formula, symmetry, theory, result
Bi₅V₂O₁₂, "C2, monoclinic", r²SCAN+U shifted to the HSE06 gap, refractive index at long wavelengths 2.54; electronic permittivity 6.43; refractive index at 589 nm 2.73; birefringence at long wavelengths 0.211; birefringence at 589 nm 0.260; onset of direct absorption at 1 per μm 2.59 eV
BaW₂O₆, "C2/m, monoclinic", r²SCAN+U shifted to the HSE06 gap, refractive index at long wavelengths 2.10; electronic permittivity 4.41; refractive index at 589 nm 2.35; birefringence at long wavelengths 0.342; birefringence at 589 nm 0.700; onset of direct absorption at 1 per μm 1.97 eV
Zn₂SeS, "P3m1, trigonal", r²SCAN shifted to the HSE06 gap, refractive index at long wavelengths 2.37; electronic permittivity 5.60; refractive index at 589 nm 2.49; birefringence at long wavelengths 0.020; birefringence at 589 nm 0.021; onset of direct absorption at 1 per μm 2.74 eV
C₁₂H₁₉Cl₃N₂O, "P1, triclinic", r²SCAN+rVV10 shifted to the HSE06 gap, refractive index at long wavelengths 1.71; electronic permittivity 2.92; refractive index at 589 nm 1.74; birefringence at long wavelengths 0.210; birefringence at 589 nm 0.238; Abbe number 29
Sr₄PbTe₅, "I4/mmm, tetragonal", r²SCAN shifted to the HSE06 gap + SOC, refractive index at long wavelengths 2.90; electronic permittivity 8.42; refractive index at 589 nm 3.04; birefringence at long wavelengths 0.386; birefringence at 589 nm 0.184; onset of direct absorption at 1 per μm 1.17 eV
KNa₂PuI₆, "R3, rhombohedral", r²SCAN+rVV10 shifted to the HSE06 gap, refractive index at long wavelengths 1.81; electronic permittivity 3.27; refractive index at 589 nm 1.85; birefringence at long wavelengths 0.008; birefringence at 589 nm 0.009; Abbe number 27
CsLiTiSe₃, "Cmcm, orthorhombic", r²SCAN+rVV10 shifted to the HSE06 gap, refractive index at long wavelengths 2.54; electronic permittivity 6.45; refractive index at 589 nm 3.40; birefringence at long wavelengths 0.275; birefringence at 589 nm 1.469; onset of direct absorption at 1 per μm 2.02 eV
KAgZrF₆, "P312, trigonal", r²SCAN shifted to the HSE06 gap, refractive index at long wavelengths 1.45; electronic permittivity 2.10; refractive index at 589 nm 1.46; birefringence at long wavelengths 0.022; birefringence at 589 nm 0.023; Abbe number 73
Rb2LaNpSe4, P2/m, r²SCAN+rVV10 shifted to the HSE06 gap, refractive index at long wavelengths 2.30; electronic permittivity 5.27; refractive index at 589 nm 2.50; birefringence at long wavelengths 0.252; birefringence at 589 nm 0.401; onset of direct absorption at 1 per μm 1.78 eV
Cs2PbYbCl6, Fm-3m, r²SCAN+rVV10 shifted to the HSE06 gap, refractive index at long wavelengths 1.82; electronic permittivity 3.31; refractive index at 589 nm 1.97; onset of direct absorption at 1 per μm 2.51 eV; calculated onset above band gap 0.00 eV; onset of direct absorption at 10 per μm 2.62 eV
KTl₂PuF₆, "C2/m, monoclinic", r²SCAN shifted to the HSE06 gap, refractive index at long wavelengths 1.65; electronic permittivity 2.72; refractive index at 589 nm 1.69; birefringence at long wavelengths 0.018; birefringence at 589 nm 0.036; onset of direct absorption at 1 per μm 3.03 eV
α-AgI₃O₈, -, r²SCAN shifted to the HSE06 gap, refractive index at long wavelengths 2.05; electronic permittivity 4.22; refractive index at 589 nm 2.12; birefringence at long wavelengths 0.173; birefringence at 589 nm 0.194; Abbe number 21
TlRhBr6, C2/m, r²SCAN+rVV10 shifted to the HSE06 gap, refractive index at long wavelengths 2.33; electronic permittivity 5.45; refractive index at 589 nm 2.81; birefringence at long wavelengths 0.378; birefringence at 589 nm 0.722; onset of direct absorption at 1 per μm 2.18 eV
C₁₃H₁₄O₅, "P2₁, monoclinic", r²SCAN+rVV10 shifted to the HSE06 gap, refractive index at long wavelengths 1.66; electronic permittivity 2.77; refractive index at 589 nm 1.69; birefringence at long wavelengths 0.045; birefringence at 589 nm 0.052; Abbe number 42
BaIn₂SnBr₆, "R3, rhombohedral", r²SCAN+rVV10 shifted to the HSE06 gap, refractive index at long wavelengths 2.18; electronic permittivity 4.76; refractive index at 589 nm 2.32; birefringence at long wavelengths 0.013; birefringence at 589 nm 0.046; Abbe number 11
TmCuW₂O₈, "P2/c, monoclinic", r²SCAN shifted to the HSE06 gap, refractive index at long wavelengths 2.43; electronic permittivity 5.89; refractive index at 589 nm 2.80; birefringence at long wavelengths 0.331; birefringence at 589 nm 0.554; onset of direct absorption at 1 per μm 2.28 eV
C₅H₅CuN₃O₆, "C2/c, monoclinic", r²SCAN+rVV10 shifted to the HSE06 gap, refractive index at long wavelengths 1.71; electronic permittivity 2.94; refractive index at 589 nm 1.75; birefringence at long wavelengths 0.202; birefringence at 589 nm 0.221; Abbe number 27
CsNaBr₂, "P4/nmm, tetragonal", r²SCAN+rVV10 shifted to the HSE06 gap, refractive index at long wavelengths 1.64; electronic permittivity 2.68; refractive index at 589 nm 1.66; birefringence at long wavelengths 0.005; birefringence at 589 nm 0.005; Abbe number 36
defect chalcopyrite HgAl₂Se₄, -, r²SCAN shifted to the HSE06 gap, refractive index at long wavelengths 2.50; electronic permittivity 6.26; refractive index at 589 nm 2.73; birefringence at long wavelengths 0.059; birefringence at 589 nm 0.088; onset of direct absorption at 1 per μm 2.45 eV
CaBe₂As₂, "P3̄m1, trigonal", r²SCAN shifted to the HSE06 gap, refractive index at long wavelengths 2.97; electronic permittivity 8.84; refractive index at 589 nm 3.34; birefringence at long wavelengths 0.128; birefringence at 589 nm 0.246; onset of direct absorption at 1 per μm 2.46 eV
Rb₅Nb₂S₄Br₉, "Immm, orthorhombic", r²SCAN+rVV10 shifted to the HSE06 gap, refractive index at long wavelengths 2.00; electronic permittivity 4.02; refractive index at 589 nm 2.09; birefringence at long wavelengths 0.090; birefringence at 589 nm 0.130; onset of direct absorption at 1 per μm 3.26 eV
K₃BiPu₂O₉, "Cm, monoclinic", r²SCAN shifted to the HSE06 gap, refractive index at long wavelengths 2.27; electronic permittivity 5.15; refractive index at 589 nm 2.64; birefringence at long wavelengths 0.194; birefringence at 589 nm 0.446; onset of direct absorption at 1 per μm 2.19 eV
MnSn2SbTe5, Cmc21, r²SCAN+rVV10 shifted to the HSE06 gap, refractive index at long wavelengths 5.35; electronic permittivity 28.7; refractive index at 589 nm 4.02; birefringence at long wavelengths 0.800; birefringence at 589 nm 0.696; onset of direct absorption at 1 per μm 0.46 eV
Rb2PbU3O12, R-3m, r²SCAN shifted to the HSE06 gap, refractive index at long wavelengths 2.03; electronic permittivity 4.12; refractive index at 589 nm 2.13; birefringence at long wavelengths 0.067; birefringence at 589 nm 0.081; Abbe number 13
RbKRuO₄, "P2₁/m, monoclinic", r²SCAN shifted to the HSE06 gap, refractive index at long wavelengths 1.79; electronic permittivity 3.21; refractive index at 589 nm 1.86; birefringence at long wavelengths 0.047; birefringence at 589 nm 0.047; onset of direct absorption at 1 per μm 2.74 eV
La₅Ir₂O₁₂, "C2/m, monoclinic", r²SCAN shifted to the HSE06 gap, refractive index at long wavelengths 2.61; electronic permittivity 6.81; refractive index at 589 nm 2.05; birefringence at long wavelengths 1.006; birefringence at 589 nm 0.988; onset of direct absorption at 1 per μm 0.85 eV
Ca₃EuN₂I₂, "P3m1, trigonal", r²SCAN shifted to the HSE06 gap, refractive index at long wavelengths 2.34; electronic permittivity 5.49; refractive index at 589 nm 2.41; birefringence at long wavelengths 0.091; birefringence at 589 nm 0.064; onset of direct absorption at 1 per μm 1.74 eV
Nb₂Ru₃Sn₂, "R3m, rhombohedral", r²SCAN shifted to the HSE06 gap, refractive index at long wavelengths 4.88; electronic permittivity 23.8; refractive index at 589 nm 6.17; birefringence at long wavelengths 0.080; birefringence at 589 nm 0.322; onset of direct absorption at 1 per μm 1.46 eV
RbNa₃Cu₂As₂, "Pm, monoclinic", r²SCAN shifted to the HSE06 gap, refractive index at long wavelengths 2.78; electronic permittivity 7.73; refractive index at 589 nm 3.37; birefringence at long wavelengths 0.699; birefringence at 589 nm 1.282; onset of direct absorption at 1 per μm 1.44 eV
N₂H₄·H₂O, "P3₁21, trigonal", r²SCAN+rVV10 shifted to the HSE06 gap, refractive index at long wavelengths 1.48; electronic permittivity 2.20; refractive index at 589 nm 1.49; birefringence at long wavelengths 0.019; birefringence at 589 nm 0.019; Abbe number 72
Sr₂CoO₄, "Cmce, orthorhombic", r²SCAN+U shifted to the HSE06 gap, refractive index at long wavelengths 2.59; electronic permittivity 6.70; refractive index at 589 nm 4.14; birefringence at long wavelengths 0.246; birefringence at 589 nm 1.923; onset of direct absorption at 1 per μm 1.96 eV
Rb₃CeAc₂Se₆, "C2/m, monoclinic", r²SCAN+rVV10 shifted to the HSE06 gap, refractive index at long wavelengths 2.00; electronic permittivity 4.00; refractive index at 589 nm 2.05; birefringence at long wavelengths 0.079; birefringence at 589 nm 0.090; Abbe number 27